Computed values

Ru(0001)-(2×2) with 0.25 ML of O in hcp sites, reacted SiMe2Cl2 (split into C2H6ClSi (on O and Ru) and Cl (on Ru)), 0.99 nm⁻² coverage | r²SCAN on r²SCAN+rVV10 geometries (remark: other products may be lower) | surface work function in the presence of the adsorbate 4.28 eV